r2SCAN+rVV10 gives one CO2 molecule in vitreous Si4O5N2 (at one cell's bottleneck, in a ring of 7 Si, 3 N and 4 O atoms, centred 2.2 Å from the nearest atom of the undisturbed glass, closest contact O to O 2.42 Å, at the transition state) (remark: a learned potential made the glass; for the intact gas, which may also react with the glass) a 7th highest harmonic frequency of the guest (host atoms fixed) of 250 cm-1 and a 8th highest harmonic frequency of the guest (host atoms fixed) of 160 cm-1.
r2SCAN+rVV10 predicts that one Kr atom in vitreous ZrO2 (guest stationary in the most stable position of one cell, its centre 2.08 Å from the nearest atom of the empty glass, nearest guest–host pair Kr–O at 2.70 Å) (remark: a learned potential made the glass) has a largest harmonic wavenumber of the guest species with the host immobilized of 180 cm-1, a rigid-host harmonic frequency ω of guest mode 2 (in descending order of frequency) of 130 cm-1 and a 3rd highest harmonic eigenfrequency of the guest with the glass immobilised of 120 cm-1.
r2SCAN+rVV10 gives one He atom in B- and P-doped silica glass with B:P:Si = 3:2:14 (simulated as Si28B6P4O75) (at the limiting constriction of one cell, ringed by 4 Si, 1 B, 2 P and 7 O atoms, centre 2.03 Å from the nearest atom of the unperturbed matrix, nearest contact He–O at 2.33 Å, in the transition state) (remark: the glass is a bond-switching model) a largest harmonic wavenumber of the guest species with the host immobilized of 410 cm-1 and a rigid-host harmonic frequency ω of guest mode 2 (in descending order of frequency) of 360 cm-1.
r2SCAN+rVV10 gives one H2 molecule in vitreous TiSi2O6 (guest stationary in the most stable position of one cell, its centre 3.09 Å from the nearest atom of the empty glass, nearest guest–host pair H–O at 2.90 Å) (remark: a learned potential made the glass) a largest harmonic wavenumber of the guest species with the host immobilized of 4350 cm-1, a rigid-host harmonic frequency ω of guest mode 2 (in descending order of frequency) of 290 cm-1, a 3rd highest harmonic eigenfrequency of the guest with the glass immobilised of 180 cm-1, a 4th highest harmonic frequency of the guest (host atoms fixed) of 160 cm-1 and a 5th highest harmonic frequency of the guest (host atoms fixed) of 130 cm-1.
r2SCAN+rVV10 gives one H2O molecule in hydrogenated amorphous carbon (a-C:H) with 36% H (modelled as C96H54) (at one cell's lowest site, centred 2.38 Å from the nearest atom of the undisturbed glass, closest contact H to H 2.19 Å, at rest) (remark: the glass is a bond-switching model; for the intact gas, which may also react with the glass) a 7th highest harmonic frequency of the guest (host atoms fixed) of 170 cm-1, a 8th highest harmonic frequency of the guest (host atoms fixed) of 130 cm-1 and a 9th highest harmonic frequency of the guest (host atoms fixed) of 80 cm-1.
r2SCAN+rVV10 gives one H2O molecule in normal-density amorphous SiO2 generated by bond switching (guest stationary in the most stable position of one cell, its centre 2.93 Å from the nearest atom of the empty glass, nearest guest–host pair H–O at 2.04 Å) (remark: the glass is a bond-switching model) a largest harmonic wavenumber of the guest species with the host immobilized of 3790 cm-1, a rigid-host harmonic frequency ω of guest mode 2 (in descending order of frequency) of 3690 cm-1, a 3rd highest harmonic eigenfrequency of the guest with the glass immobilised of 1630 cm-1, a 4th highest harmonic frequency of the guest (host atoms fixed) of 440 cm-1, a 5th highest harmonic frequency of the guest (host atoms fixed) of 390 cm-1 and a 6th highest harmonic frequency of the guest (host atoms fixed) of 310 cm-1.
r2SCAN+rVV10 gives one H2O molecule in low-k organosilicate glass (SiCOH) with a 2:3 CH3:Si ratio (Si27C18O45H54 supercell) (transition state at a single cell's bottleneck: centre to nearest atom of the empty glass 1.61 Å, shortest guest–glass separation H···O 2.07 Å) (remark: the glass is a bond-switching model; a lower path may be missing) a largest harmonic wavenumber of the guest species with the host immobilized of 3860 cm-1, a rigid-host harmonic frequency ω of guest mode 2 (in descending order of frequency) of 3700 cm-1, a 3rd highest harmonic eigenfrequency of the guest with the glass immobilised of 1620 cm-1, a 4th highest harmonic frequency of the guest (host atoms fixed) of 430 cm-1, a 5th highest harmonic frequency of the guest (host atoms fixed) of 340 cm-1 and a 6th highest harmonic frequency of the guest (host atoms fixed) of 190 cm-1.
r2SCAN+rVV10 predicts that one Ne atom in amorphous SiBCN with 8% H (modelled as Si28B24N54C8H10) (at one cell's lowest site, centred 3.16 Å from the nearest atom of the undisturbed glass, closest contact Ne to H 3.17 Å, at rest) (remark: the glass is a bond-switching model) has a largest harmonic wavenumber of the guest species with the host immobilized of 70 cm-1, a rigid-host harmonic frequency ω of guest mode 2 (in descending order of frequency) of 50 cm-1 and a 3rd highest harmonic eigenfrequency of the guest with the glass immobilised of 50 cm-1.
r2SCAN+rVV10 gives one HCl molecule in low-k organosilicate glass (SiCOH) with a 1:3 CH3:Si ratio (Si30C10O55H30 supercell) (transition state at a single cell's bottleneck: centre to nearest atom of the empty glass 1.02 Å, shortest guest–glass separation H···O 1.89 Å) (remark: the glass is a bond-switching model) a largest harmonic wavenumber of the guest species with the host immobilized of 2690 cm-1, a rigid-host harmonic frequency ω of guest mode 2 (in descending order of frequency) of 570 cm-1, a 3rd highest harmonic eigenfrequency of the guest with the glass immobilised of 380 cm-1, a 4th highest harmonic frequency of the guest (host atoms fixed) of 160 cm-1 and a 5th highest harmonic frequency of the guest (host atoms fixed) of 130 cm-1.
r2SCAN+rVV10 gives one Cl2 molecule in hydrogenated amorphous SiCN with 39 atomic percent hydrogen (simulated as Si36N22C28H54) (guest stationary in the most stable position of one cell, its centre 1.72 Å from the nearest atom of the empty glass, nearest guest–host pair Cl–N at 2.32 Å) (remark: the glass is a bond-switching model; for the intact gas, which may also react with the glass) a largest harmonic wavenumber of the guest species with the host immobilized of 320 cm-1, a rigid-host harmonic frequency ω of guest mode 2 (in descending order of frequency) of 200 cm-1, a 3rd highest harmonic eigenfrequency of the guest with the glass immobilised of 170 cm-1, a 4th highest harmonic frequency of the guest (host atoms fixed) of 130 cm-1, a 5th highest harmonic frequency of the guest (host atoms fixed) of 110 cm-1 and a 6th highest harmonic frequency of the guest (host atoms fixed) of 60 cm-1.
r2SCAN+rVV10 predicts that one CH4 molecule in a-SiOC (9 at.% C, H-free, Si42C10O64 supercell) (guest stationary in the most stable position of one cell, its centre 3.15 Å from the nearest atom of the empty glass, nearest guest–host pair H–O at 2.77 Å) (remark: the glass is a bond-switching model) has a 7th highest harmonic frequency of the guest (host atoms fixed) of 1310 cm-1, a 8th highest harmonic frequency of the guest (host atoms fixed) of 1310 cm-1, a 9th highest harmonic frequency of the guest (host atoms fixed) of 1310 cm-1, a 10th highest harmonic frequency of the guest (host atoms fixed) of 190 cm-1, a 11th highest harmonic frequency of the guest (host atoms fixed) of 180 cm-1 and a 12th highest harmonic frequency of the guest (host atoms fixed) of 120 cm-1.
r2SCAN+rVV10 gives one H2 molecule in amorphous hydrogenated silicon nitride (SiN:H) with 20 atomic percent hydrogen (simulation cell Si44N62H26) (site of lowest insertion energy in one supercell, nearest atom of the unperturbed glass 2.17 Å from its center, tightest contact H–H 2.12 Å, thermal motion neglected) (remark: the glass is a bond-switching model) a largest harmonic wavenumber of the guest species with the host immobilized of 4300 cm-1, a rigid-host harmonic frequency ω of guest mode 2 (in descending order of frequency) of 480 cm-1, a 3rd highest harmonic eigenfrequency of the guest with the glass immobilised of 460 cm-1, a 4th highest harmonic frequency of the guest (host atoms fixed) of 320 cm-1, a 5th highest harmonic frequency of the guest (host atoms fixed) of 220 cm-1 and a 6th highest harmonic frequency of the guest (host atoms fixed) of 210 cm-1.